Computed values

We ran transition-state theory on HSE06-D3(BJ)//r2SCAN+rVV10 with a ωB97M-V cluster correction on the reaction BH3(g) + Cl* → BH2* + HCl(g) (exchange with a surface group; the two bonds swap partners) at a surface Ge atom on Cl-covered Ge(111) (1.25 nm² cell) (remark: not checked against measurements) and found that its base-10 logarithm of the per-site rate (s⁻¹, per free site) of barrier crossing from the gas at 1 Torr and 300 °C is -16.5, its base-10 logarithm of the per-site rate (s⁻¹, per free site) of barrier crossing from the gas at 1 Torr and 400 °C is -13.7 and its base-10 logarithm of the per-site rate (s⁻¹, per free site) of barrier crossing from the gas at 1 Torr and 500 °C is -11.6. We ran transition-state theory on r2SCAN+rVV10 on the etch step (*Ge)(*Si)(*SiH)Ge(OH) + H2O(g) → (*Ge)(*Si)Ge(OH)2 + *SiH2 (H2O breaking the Ge-Si dimer bond) on H-terminated Si0.5Ge0.5(100)-(2×1) with one H per dimer atom (reactive Ge (initial bond lengths to O, Si, Si, Ge of 1.81, 2.40, 2.48, 2.45 Å), scission of the 2.48 Å bond, 1.22 nm² supercell) (remark: this method missed its lab check on barriers; one random arrangement of the alloy) and found that its log10 reaction rate (s⁻¹ per free site, from gas, 1 Torr, 25 °C) is -13.6, its log10 reaction rate (s⁻¹ per free site, from gas, 1 Torr, 250 °C) is -6.8, its log10 reaction rate (s⁻¹ per free site, from gas, 1 Torr, 600 °C) is -3.0, its base-10 logarithm of the first-order rate constant in s⁻¹ for reaction of the adsorbed reactant at 25 °C is -11.4, its base-10 logarithm of the first-order rate constant in s⁻¹ for reaction of the adsorbed reactant at 250 °C is -1.5 and its base-10 logarithm of the first-order rate constant in s⁻¹ for reaction of the adsorbed reactant at 600 °C is 3.8.